* C15 ZrW2(100) deposited on orthorhombic TiP2S6(100): r²SCAN+rVV10 (remark: this method failed a lab check: work of separation) work of separation W_sep 3.90 J m-2
* hexagonal TaB2(10-11) deposited on hexagonal NiAs(10-10): r²SCAN+rVV10 work of separation W_sep 1.94 J m-2, shortest nearest-neighbor distance across the interface 2.04 angstrom, interfacial contact potential -0.568 eV
* hexagonal Mg(0001) deposited on trigonal TiSe2(0001): r²SCAN+rVV10 work of separation W_sep 0.921 J m-2, shortest nearest-neighbor distance across the interface 2.60 angstrom, interfacial contact potential -1.64 eV
* tetragonal Rb2HgO2(001) deposited on cubic CaS(100): r²SCAN+rVV10 work of separation W_sep 0.446 J m-2, shortest nearest-neighbor distance across the interface 2.78 angstrom, potential step due to the interface dipole -3.66 eV
* hexagonal Cr2AlC(10-10) deposited on NiAs-type RhTe(10-10): r²SCAN+rVV10 work of separation W_sep 1.26 J m-2, shortest nearest-neighbor distance across the interface 2.41 angstrom, interfacial contact potential -0.366 eV
* wurtzite-derived Zn2PN3(100) deposited on hexagonal ZnO(10-10): r²SCAN+rVV10 work of separation W_sep 1.42 J m-2, shortest nearest-neighbor distance across the interface 1.98 angstrom, potential step due to the interface dipole -0.602 eV
* cubic HfRu(110) deposited on hexagonal WSe2(0001): r²SCAN+rVV10 (remark: this method failed a lab check: work of separation) work of separation W_sep 1.16 J m-2
* hexagonal MnBi(10-10) deposited on tetragonal SrNb4O6(001): r²SCAN+rVV10 work of separation W_sep 0.889 J m-2, shortest nearest-neighbor distance across the interface 3.27 angstrom, interfacial contact potential 3.04 eV
* hexagonal ScB2(0001) deposited on hexagonal Ru(0001): r²SCAN+rVV10 work of separation W_sep 5.69 J m-2, shortest nearest-neighbor distance across the interface 2.24 angstrom, interfacial contact potential 0.599 eV
* tetragonal Mn3Ga(100) deposited on fcc Ni(100), coincidence cell 2: r²SCAN+rVV10 work of separation W_sep 4.08 J m-2, shortest nearest-neighbor distance across the interface 2.28 angstrom, interfacial contact potential -0.441 eV
* Cd(0001) on Ta-ended TaN(10−11) (tungsten carbide structure): r²SCAN+rVV10 work of separation W_sep 2.37 J m-2, Wad (capped at 2γ_metal) 0.919 J m-2, contact angle θ 0 deg, interfacial distance 2.47 angstrom
* Pna21 BeSiN2(010) on P63mc GaN(10-10): r²SCAN+rVV10 work of separation W_sep 2.24 J m-2, shortest nearest-neighbor distance across the interface 1.81 angstrom, potential step due to the interface dipole 0.459 eV
* fcc Pt(110) deposited on tetragonal NbTe4(100), coincidence cell 3: r²SCAN+rVV10 work of separation W_sep 2.11 J m-2, shortest nearest-neighbor distance across the interface 2.50 angstrom, interfacial contact potential 0.549 eV
* rhombohedral Bi4Te3(10-14) deposited on cubic BaF2(111): r²SCAN+rVV10 work of separation W_sep 0.269 J m-2, shortest nearest-neighbor distance across the interface 2.56 angstrom, potential step due to the interface dipole 0.334 eV
* cubic MgSe(100) deposited on orthorhombic BaSiO3(001): r²SCAN+rVV10 work of separation W_sep 0.741 J m-2, shortest nearest-neighbor distance across the interface 2.01 angstrom, potential step due to the interface dipole 2.10 eV
* orthorhombic ScGe2(010) deposited on tetragonal Ba2SnO4(001): r²SCAN+rVV10 (remark: this method failed a lab check: work of separation) work of separation W_sep 0.953 J m-2
* orthorhombic As2SO6(001) deposited on cubic GeTe(100): r²SCAN+rVV10 work of separation W_sep 0.237 J m-2, shortest nearest-neighbor distance across the interface 3.16 angstrom, potential step due to the interface dipole -0.137 eV
* tetragonal Ni3P(100) deposited on tetragonal Ba3TiS5(001): r²SCAN+rVV10 (remark: this method failed a lab check: work of separation) work of separation W_sep 1.27 J m-2
* orthorhombic BaSiN2(010) deposited on cubic BaO(100): r²SCAN+rVV10 work of separation W_sep 0.637 J m-2, shortest nearest-neighbor distance across the interface 2.67 angstrom, potential step due to the interface dipole -0.193 eV
* Fm-3m Pt(111) on P63mc AlN(11-20): r²SCAN+rVV10 (remark: this method failed a lab check: work of separation) work of separation W_sep 2.93 J m-2
* Ibam Ba2ZnSb2(010) on Pbam Pb3O4(100): r²SCAN+rVV10 work of separation W_sep 0.940 J m-2, shortest nearest-neighbor distance across the interface 2.48 angstrom, potential step due to the interface dipole -2.03 eV
* hexagonal Na3As(0001) deposited on trigonal BaMg2As2(0001): r²SCAN+rVV10 work of separation W_sep 0.736 J m-2, shortest nearest-neighbor distance across the interface 2.63 angstrom, potential step due to the interface dipole -1.42 eV
* tetragonal BaWO4(001) deposited on cubic BAs(110): r²SCAN+rVV10 work of separation W_sep 0.454 J m-2, shortest nearest-neighbor distance across the interface 1.45 angstrom, potential step due to the interface dipole -1.05 eV
* cubic YPd3(110) deposited on ZrSi2-type HfGe2(021): r²SCAN+rVV10 work of separation W_sep 3.21 J m-2, shortest nearest-neighbor distance across the interface 2.41 angstrom, interfacial contact potential -0.201 eV